Computed values

Q: What does TPSS give for Sc$_2$InGaO$_6$ [R3, No. 146]?
A: The ΔH$_f$ is -2.66 eV atom⁻¹.

Task: estimate the PBEsol result for Al$_3$In$_2$GaP$_3$As$_3$ [Cm, No. 8].
Answer: ΔH$_f$ -0.37 eV atom⁻¹